Calculated properties

At the PBEsol level, V2RhPd2 in I4/mmm, No. 139 shows a density of electronic states g(E) within roughly 0.2 eV on either side of the Fermi level of 0.755 states/eV per atom, a G_Hill of 101.2 GPa, a VRH-averaged elastic modulus E of 264.8 GPa, a second-order elastic constant C11 of 426.6 GPa, a second-order elastic constant C12 of 104.9 GPa and a second-order elastic constant C13 of 160.6 GPa.

At the r²SCAN level, a neutral Hf vacancy (12-fold site) in ordered Hf2.5Zr1.5N in C2/c, No. 15 (40-atom cell) shows an avg. 1NN radial relaxation around the defect (+ outward, − inward) of 0.032 Å and a maximum atomic displacement in the host lattice of 0.081 Å.

According to r²SCAN, N incorporated on the O sublattice (next to 1 V) in CaV2O5 in Pmmn, No. 59 (1 in 20) (remark: not the ground state) has a substitutional energy of 3.3 eV.

At the MS-PBEl level, Cd incorporated on the Sn sublattice (7-fold site) in Pt3Sn2 in Cmcm, No. 63 (1 in 12) shows a density of electronic states g(E) within roughly 0.4 eV on either side of the Fermi level of 0.399 states/eV per atom.

According to MACE-MPA-0 (machine-learned potential), a (11-20)-oriented Pd2Cu7 surface in P-31m, No. 162 (9.0 Å film) has a surface energy γ of 1.4 J/m^2.

According to optB88-vdW, a neutral Te vacancy (site 2 of 3) in ordered Mg0.25Hg0.75Te in Pmn21, No. 31 (32-atom cell, from the pure elements) (remark: doubtful: it includes the strain energy of another functional's geometry) has a defect formation enthalpy ΔH_f of 1.3 eV.

At the PBEsol level, a (0 0 1)-oriented Hf4TiN4 surface in I4/m, No. 87 (4.5 Å film) shows a work function φ of 2.8 eV.

At the r²SCAN level, neutral interstitial Li in Li3As in P63/mmc, No. 194 (24-atom cell) (remark: doubtful: the moment doesn't fit the electron count, so bands are partly filled on this k-mesh) shows a calculated widest gap in the density of states around E_F of 0.399 eV and a calculated E_gap (HOMO-LUMO) of 0.000 eV.

According to HSE06, a neutral N interstitial defect in CaPdIn in P31m, No. 157 (27-atom cell) has a density of electronic states g(E) within roughly 0.4 eV on either side of the Fermi level of 0.366 states/eV per atom.

According to r2SCAN+rVV10, Au substituting for Pd (next to 1 In, 6 Pd and 7 Ti) in Ti2Pd3In in P-3m1 (1 in 18) has a density of electronic states g(E) within roughly 0.4 eV on either side of the Fermi level of 0.836 states/eV per atom.

According to PBEsol, KLi2As in Pmmn has a ΔH_f of -0.6 eV/atom.

At the r²SCAN level, a (0 1 0)-oriented ZrCoSi surface in P21/m, No. 11 (3.8 Å film) shows a surface energy γ of 2.4 J/m^2.

At the PBEsol level, a neutral C interstitial defect in Ba6AgN in R-3, No. 148 (32-atom cell, from the pure elements) shows a defect formation enthalpy ΔH_f of 0.0 eV.

According to r²SCAN, a (1 1 1)-oriented Ba2Sr6Au surface in Fm-3m, No. 225 (21.1 Å film) has a surface energy γ of 0.3 J/m^2.

According to PBEsol, Bi incorporated on the Ge sublattice in ordered Ge0.5Si2Sn0.5C2 in Cm, No. 8 (1 in 5) has a density of electronic states g(E) within roughly 0.4 eV on either side of the Fermi level of 0.138 states/eV per atom.

At the WC level, InGaAs2 in C222 shows a calculated E_gap (HOMO-LUMO) of 0.022 eV.

At the mTASK level, a (1 0 0)-oriented ordered AlP0.2Sb0.8 surface in I-4, No. 82 (19.0 Å film) shows an ionization potential of 4.7 eV.

According to r²SCAN, a (1 1 0)-oriented Ti4AuZn surface in P4/mmm, No. 123 (6.4 Å film) has a work function φ of 4.2 eV.

At the MS1 level, Sn incorporated on the Ni sublattice in FePt2Ni in P4/mmm, No. 123 (1 in 8) (remark: doubtful) shows a total magnetization of the cell of 39.71 Bohr magnetons.

At the HSE12s level, BC2V6 in R-3, No. 148 shows a density of electronic states g(E) within roughly 0.4 eV on either side of the Fermi level of 0.471 states/eV per atom.

According to PBEsol, Li incorporated on the Hf sublattice in 1T-HfS2 (1 in 9) (remark: doubtful: the moment doesn't fit the electron count, so bands are partly filled on this k-mesh) has a total magnetization of the cell of 1.339 Bohr magnetons and a highest spin moment of any atom of 0.178 Bohr magnetons.

According to r²SCAN, a neutral Pd vacancy in ZrIr2Pd in P4/mmm (32-atom cell, from the pure elements) (remark: doubtful) has a defect formation enthalpy ΔH_f of 2.6 eV.

According to OFR2, Ag incorporated on the Au sublattice in L10 AuCu (12.5% Ag) has a density of electronic states g(E) within roughly 0.4 eV on either side of the Fermi level of 0.292 states/eV per atom.

According to HSE06, a neutral Mg vacancy in Mg2Pt3Si in R-3m, No. 166 (24-atom cell) has a density of electronic states g(E) within roughly 0.4 eV on either side of the Fermi level of 0.222 states/eV per atom.

According to r²SCAN, a neutral P-on-Ni antisite in YNiP in P63/mmc (36-atom cell) has an avg. 1NN radial relaxation around the defect (+ outward, − inward) of 0.202 Å and a maximum atomic displacement in the host lattice of 0.204 Å.

According to rMS-RPBEl, a (1 0 0)-oriented SrScIn surface in P4/nmm, No. 129 (4.9 Å film) has an ionization potential of 2.3 eV.

According to r²SCAN, VMnCoSi in F-43m, No. 216 (remark: doubtful) has a density of electronic states g(E) within roughly 0.2 eV on either side of the Fermi level of 0.528 states/eV per atom, an average v_F of 2.526 10⁵ m/s, a spin polarization around the Fermi energy of 99.22 % and a highest spin moment of any atom of 0.988 Bohr magnetons.

According to r²SCAN, Cl incorporated on the O sublattice in BaSc2O4 in I41/amd, No. 141 (1 in 16) has a total magnetization of the cell of 1 Bohr magnetons and a highest spin moment of any atom of 0.178 Bohr magnetons.

At the r²SCAN level, neutral interstitial Br in YbBi2O4Br in P4/mmm, No. 123 (32-atom cell) shows a maximum atomic displacement in the host lattice of 1.098 Å.

According to LDA, a (1 1 0)-oriented ScAg2Zn surface in P4mm, No. 99 (11.7 Å film) has a density of electronic states g(E) within roughly 0.2 eV on either side of the Fermi level of 0.624 states/eV per atom.

At the LDA level, the (100) surface of ZrCu2Si2 in I4/mmm (11.2 Å film) shows a density of electronic states g(E) within roughly 0.2 eV on either side of the Fermi level of 0.451 states/eV per atom.

At the r2SCAN+D3(BJ)-ATM level, a (0 0 1)-oriented RuNbO4 surface in P-421m, No. 113 (11.5 Å film) shows a surface energy γ of 2.2 J/m^2.